Simulation summary

Formula	Space group	System	Method	Remark	Longitudinal sound speed in the polycrystalline material [km s⁻¹]	Transverse sound velocity v_t of the polycrystalline aggregate [km s⁻¹]	Θ_D (elastic) [K]
MgCdSi2As4	I-4	-	DFT (PBEsol)	-	4.909	2.611	302.9
Mg-Rh-In compound MgRh2In	Fm-3m	-	PET-OMAD-S (machine-learned potential)	-	5.129	2.828	376.9
Y-Mn-Al compound YMnAl2	Cmcm	-	DFT (PBEsol)	-	5.732	3.283	412.3
Sn3CSi6	Cm	-	DFT (PBEsol)	-	5.984	3.466	411.7
Cd2Mg4S5O	Cm	-	DFT (PBEsol)	-	5.148	2.380	288.6
Mg-Ni-Sc compound MgNi3Sc4	Im-3m	-	BEEF-vdW	-	5.636	3.147	402.9
Cr-Au compound CrAu5	P2/m	-	DFT (PBEsol)	not the ground state; doubtful: it relaxed to a cell whose proportions differ from the given one's by over 8%	3.433	1.329	175.8
Mg4InGaSb2N8	Pm	-	DFT (PBEsol)	-	6.598	3.572	499.8
magnesium mercury germanide Mg2HgGe	Fm-3m	-	BLYP	-	3.463	1.855	223.4
Sr2Ag4AlPbGe2	C2	-	DFT (PBEsol)	-	3.702	1.927	228.3
Ti2Ni2Pd	C2/m	-	DFT (r2SCAN)	doubtful: it relaxed to a cell whose proportions differ from the given one's by over 8%	5.278	2.261	319.4
Fe-Mn-Co compound Fe3MnCo2	Cmmm	-	DFT (PBEsol)	doubtful	6.592	3.998	603.9
PbSiGe6	I-4	-	DFT (PBEsol)	-	4.473	2.638	300.6
Sc-Ti compound ScTi	P-3m1	superlattice period 2 + 2	DFT (PBEsol)	-	5.685	3.015	370.6
NbMo5	Cmmm	-	DFT (PBEsol)	-	6.429	3.390	451.2
Na2PbGeTe3Se	Cm	-	DFT (PBEsol)	-	2.361	1.022	112.3